{"compound": "Cl interstitial in amorphous Ga-Zn-O (Ga:Zn = 2:1)", "system": "Fermi level at the conduction band minimum, against ½Cl2", "method": "HISS", "remark": "a learned potential made the glass; not checked against measurements", "standard deviation over sites of the formation energy (charge -1) [eV]": 0.52}